Simulation summary

formula & space group & case & theory & remark & result \\
\hline
W adatom on free-standing O-doped 1H-WSe2 monolayer (one upper-face Se replaced by O) & - & - & HSE06+rVV10 on r²SCAN+rVV10 geometries & the same calculation in r2SCAN+rVV10 missed its lab check; the top is a crossing of two electronic states & relative energy of the permeation transition state (reference: isolated atom) -0.83 eV; energy of the penetration transition state referenced to the adatom on the pristine sheet 0.34 eV \\
rhombohedral Tl2Pd3S2 & R-3m, No. 166 & r²SCAN geometry & r2SCAN meta-GGA & - & specific Sharvin conductance, (0001) plane 0.324 ×10¹⁵ S/m²; specific Sharvin conductance, (10-10) plane 0.308 ×10¹⁵ S/m²; specific Sharvin conductance, (11-20) plane 0.309 ×10¹⁵ S/m²; specific Sharvin conductance, (10-11) plane 0.303 ×10¹⁵ S/m² \\
amorphous oxide of In and Zn in the atomic ratio 1:2 & - & O atom (neighbours Zn at 1.99 Å (which has 4 O), Zn at 2.01 Å (4 O), In at 2.14 Å (5 O), In at 2.31 Å (6 O); 2.35 Å from the defect) at interstitial H (charge -1; as H on metal; nearest metals Zn at 1.5 Å, In at 2.2 Å, Zn at 2.5 Å, In at 2.6 Å and Zn at 2.8 Å) & r²SCAN ΔSCF & not checked against measurements; a learned potential made the glass; usually not the lowest form at this charge; includes a lasting rearrangement of the glass; without the cell's charged background, about 0.2 eV higher per unit of positive charge & O 1s core-level binding energy shift relative to the O average in the defect-free film -0.02 eV \\
gaseous FeH2(CO)4⁺ & - & rearranged, cation of: tetracarbonyldihydridoiron & ωB97M-V//ωB97X-D3(BJ) & a ground state's spin is unsure & multiplicity of the electronic ground state 4 \\
reaction of MoF5 with HI to form MoF4I and HF in the gas phase & - & - & r²SCAN-D4//ωB97X-D3(BJ) & the same calculation in ωB97M-V missed its lab check on transition metals' reaction enthalpies & enthalpy change of the reaction at 298 K -4.8 kJ mol⁻¹ \\
(-111) facet of monoclinic HfO2 bearing 2.3 terminal and 2.3 bridging hydroxyl (OH) groups per square nanometer & - & tetrakis(dimethylamido)hafnium adsorbed, 1.31 nm² surface unit cell & transition-state theory on ωB97M-V//r²SCAN+rVV10 & not checked against measurements & Arrhenius activation energy Ea,des for desorption of the intact molecule, T = 250 °C 3.16 eV; log10 of the rate constant for non-dissociative desorption in s⁻¹ at 150 °C -12.4; log10 of the rate constant for non-dissociative desorption in s⁻¹ at 250 °C -5.2; log10 of the rate constant for non-dissociative desorption in s⁻¹ at 350 °C -0.3; log10 of the rate constant for non-dissociative desorption in s⁻¹ at 450 °C 3.2 \\
the reaction RhO2* → RhO* + O* on Rh(211) & - & - & rev-vdW-DF2 & this method missed its lab check & forward barrier Ea,fwd, referenced to the adsorbed reactant 0.28 eV \\
rhombohedral Tl2Li5 & R-3m, No. 166 & r²SCAN geometry & r²SCAN with spin–orbit coupling + Boltzmann transport with a constant mean free path & not checked against measurements & three-axis-averaged transverse orbital Δρ/ρ(0) at Bℓ = 100 T nm (ℓ the mean free path) 0.78 %; three-axis-averaged transverse orbital Δρ/ρ(0) at Bℓ = 1000 T nm (ℓ the mean free path) 32 %; orbital Δρ∥/ρ0 averaged over three axes at Bℓ = 100 T·nm 0.37 %; orbital Δρ∥/ρ0 averaged over three axes at Bℓ = 1000 T·nm 17 % \\
AlN (10-10) facet with one Al–NH2 bond per top Al and one N–H bond per top N & - & reaction N-AlMe(OiPr)* + NH2 → N-AlMe(OCMe2)* + NH3 (hydrogen abstraction by a radical; following N-H* + AlMe2(OiPr) → N-AlMe(OiPr)* + CH4; the grafted Al is bonded to one N and one NH2 of the surface), 0.93 nm² surface cell & rev-vdW-DF2//r²SCAN+rVV10 & not checked against measurements & E_rxn (non-interacting reactants to non-interacting products) -0.87 eV; ΔE (separated reactants → adsorbed products, before desorption) -1.13 eV; energy of desorption of the volatile reaction product 0.27 eV \\
dissociative electron capture by gaseous GaH3(AsH3) to form the GaH3⁻ anion and neutral AsH3 & - & - & B2GP-PLYP-D3(BJ)//ωB97X-D3(BJ) & not checked against measurements & thermodynamic energy threshold E_thr at 0 K 0.20 eV \\
diamond cubic Si & - & fluorine-indium pair (F_i–In_Si), charge 0, atom: Si with 1 F at 1.65 Å and 3 Si at 2.33 Å, 1.7 Å from the defect & PBEsol ΔSCF on r²SCAN geometries & such values missed their lab check; one k-point can split like atoms by about 0.3 eV; the frozen core may make Si's shifts 10 to 20% too large & ΔEB(Si 2p) relative to the perfect crystal 0.93 eV \\
Mo impurity at the Σ9 (114)[1-10] symmetric tilt grain boundary in body-centered cubic W & - & substitutional at the most open W site, one solute per 0.85 nm² & r2SCAN meta-GGA & this method missed its lab check & impurity segregation energy with respect to the substitutional position in bulk W (negative = attractive) -0.20 eV \\
isolated neutral H–Os atom pair & - & zero of energy at infinitely separated atoms, lowest electronic state obtained & scalar-relativistic PBE0 & not checked against measurements & V(r = 0.07 Å) 8261.0 eV; V(r = 0.1 Å) 4703.8 eV; V(r = 0.125 Å) 3219.3 eV; V(r = 0.15 Å) 2303.8 eV; V(r = 0.2 Å) 1279.8 eV; V(r = 0.25 Å) 777.6 eV \\
non-crystalline In–Ga–Zn oxide with [In]:[Ga]:[Zn] = 1:1:2 & - & O atom (bonded to 1 In, 1 Ga and 2 Zn; 3.23 Å from the defect) at interstitial H (charge -1; as H on metal; nearest metals Zn at 1.7 Å, Zn at 1.9 Å, In at 2.2 Å, Zn at 2.7 Å and Ga at 3.5 Å) & LAK on r²SCAN geometries & such values missed their lab check; a learned potential made the glass; usually not the lowest form at this charge & C_Q(¹⁷O) 3.47 MHz \\
free-standing wurtzite (P6_3mc) ZnO(0001) slab with 2 cation layers & - & 2×2 cell, with 1 × (O²⁻ added on the positive face and O²⁻ taken off on the negative face) per 36 Å² cell, faces named by its polarization as cut & r²SCAN+rVV10 & not checked against measurements; the film left that phase as it relaxed, and what it became depends on the search; the phase may yet survive in DFT & eff. coordination no., cation layer 1 from the positive-polarization side 3.3; eff. coordination no., cation layer 2 from the positive-polarization side 3.3 \\
hexagonal InNiLa & P-62m, No. 189 & r²SCAN geometry & DFT (PBEsol) & - & product of bulk resistivity and electron mean free path for current along a, with constant mean free path 21.9 ×10⁻¹⁶ Ω m²; product of bulk resistivity and electron mean free path for current along c, with constant mean free path 11.3 ×10⁻¹⁶ Ω m²; ρ×λ figure of merit (constant mean free path, from the isotropic average of the conductivity tensor) 16.7 ×10⁻¹⁶ Ω m² \\
Ti at the Σ19 (116) symmetric tilt grain boundary about [1-10] in bcc Mo & - & area per solute atom of 0.61 nm² & RPBE & the same calculation in r2SCAN missed its lab check & E_seg,min (from a bulk Mo substitutional site, negative if bound) -0.11 eV \\
gaseous CoO2 & - & name: cobalt dioxide & ωB97X-D3(BJ) & a ground state's spin is unsure & min. Co-O distance (centre to ligand) 1.624 Å; longest centre–ligand distance r_max(Co–O) 1.770 Å; θ_O-Co-O 180 deg \\
cubic Ge & Fd-3m, No. 227 & intrinsic stacking fault (ISF) on (111), in-plane biaxial strain of +2% (positive = tensile) & PBEsol on r²SCAN geometries & not checked against measurements & fault energy per unit area 84.1 mJ/m² \\
loss of one Br atom from adsorbed SiH2Br2 to the surface, forming SiH2Br* and Br*, on Si-terminated MoSi2(112) in the tetragonal phase & - & - & harmonic transition-state theory on RPBE//rev-vdW-DF2 & the reactant is unbound in this method, so this means little & base-10 logarithm of the forward reaction rate constant in s⁻¹ at 200 °C 9.2; base-10 logarithm of the forward reaction rate constant in s⁻¹ at 300 °C 9.7; base-10 logarithm of the forward reaction rate constant in s⁻¹ at 400 °C 10.1 \\
surface reaction CH4_ads → CH3_ads + H_ads on single-crystal Ru(10-11) & - & - & optB88-vdW//rev-vdW-DF2 & not checked against measurements & ΔE of reaction with adsorbates at infinite separation -0.49 eV \\
wurtzite Zn0.67Mg0.33O:Al with 4.17% cation-site substitution and 2.08% of cation sites vacant for charge compensation & - & cell and ions relaxed to zero stress, single Zn29Mg16Al2O48 SQS cell & DFT-LDA & the same calculation in r2SCAN+rVV10 missed its lab check & ε∞,⊥ 3.88; ion-clamped dielectric constant parallel to c 3.96 \\
isolated neutral Hf–Pt atom pair & - & zero of energy at infinitely separated atoms, lowest electronic state obtained & scalar-relativistic r²SCAN & not checked against measurements; lacks spin-orbit coupling, which matters here & V(r = 1.1 Å) 169.8 eV; V(r = 1.2 Å) 103.0 eV; V(r = 1.3 Å) 61.95 eV; V(r = 1.4 Å) 36.33 eV; V(r = 1.5 Å) 20.01 eV; V(r = 1.6 Å) 9.686 eV \\
the aqueous equilibrium [Mn(H2O)6]²⁺ + C2H3O2⁻ ⇌ [Mn(C2H3O2)(H2O)4]⁺ + 2 H2O & - & ligand, in any protonation state: acetate & PBE0-D3(BJ)/SMD//B3LYP-D4 with 12 explicit outer waters & the same calculation in ωB97M-V/SMD missed its lab check; the method's mean absolute error on like measurements is 2.2 log units; a structure keeps a stray imaginary mode & log₁₀ K_bind (25 °C) 2.0 \\